First-principles data

Formula  System  Method  Remark  Result
dehydrated amorphous SiO₂ with strained, exposed Si sites and 1.4 free OH/nm²  C atom (in CH3; bonded to 3 H, and to Si of the surface) of reacted AlMe3 (split into C2H6Al (on O) and CH3 (on Si)), coverage 0.69 per nm²  r2SCAN ΔSCF on r2SCAN+rVV10 geometries  not checked against measurements; one small patch, and a learned potential made the glass; the surface is metastable, as it has a lower form; other products may be lower  C 1s core-level shift (CLS) referenced to C coordinated by 3 H and Al in the free AlMe3 molecule 0.98 eV; initial-state component of the C 1s chemical shift with respect to C with one Al and 3 H neighbours in trimethylaluminium vapour 1.62 eV; final-state (screening) part of the C 1s shift (relative to C bonded to 3 H and Al in gaseous AlMe3) -0.64 eV
bare (0001)-oriented ruthenium surface  C atom (in C4H4S; bonded to H and 2 C, and to Ru of the surface; one of 2 alike) of reacted thiophene (rearranged), coverage 0.99 per nm²  PBEsol ΔSCF on r2SCAN+rVV10 geometries  not checked against measurements; other products may be lower  core-level C 1s binding-energy shift (relative to C bonded to H and 2 C in gaseous thiophene, after adding the adsorbate-free surface's work function) -1.11 eV